First-principles data

Nb4S3Te5 [Pm]; vdW-DF-cx; formation energy per atom: -0.7 eV/atom
InGa3Se4 [P3m1]; PBE+D3(BJ); formation energy per atom: -0.5 eV/atom
FeCoSi4 [R-3m]; DFT (PBEsol) (remark: doubtful: it includes the strain energy of another functional's geometry); formation energy per atom: -0.5 eV/atom
Mg2CdCu3O6 [P3m1]; DFT (PBE); formation energy per atom: -1.2 eV/atom
calcium dicarbide [R-3m]; r2SCAN meta-GGA; formation energy per atom: -0.2 eV/atom; vs experimental value: CaC2 (I4/mmm): formation enthalpy -14.5 kcal/mol (298 K)
CoCuIn3 [P3m1]; MACE-MPA-0 (machine-learned potential); formation energy per atom: 0.0 eV/atom
Pb2CGe [P-4m2]; DFT (PBEsol); formation energy per atom: 1.0 eV/atom
Ba2AsTaO6 [Fm-3m]; MACE-MPA-0 (machine-learned potential); formation energy per atom: -2.6 eV/atom
MnP-type PdSi [Pnma]; PET-OMat-S (machine-learned potential); formation energy per atom: -0.5 eV/atom; vs experimental value: formation enthalpy -54 kJ/mol
AgCuSnBi [P3m1]; WC (remark: doubtful: it includes the strain energy of another functional's geometry); formation energy per atom: 0.0 eV/atom
AgCdNiF6 [P-31c]; PBE+U; formation energy per atom: -2.0 eV/atom
ZrHfMo2Si4 [Pmm2]; r2SCAN meta-GGA; formation energy per atom: -0.3 eV/atom